A neutral Sr vacancy in BaSr3Ag4 (space group Pm) (Sr-rich) was studied in r²SCAN, where its formation energy equals 1.77 eV.
Within r²SCAN, neutral Va_Ni in tetragonal GaNi₄Fe₃ (space group #139) (under nickel-rich conditions) is found to have a formation energy of 1.65 eV.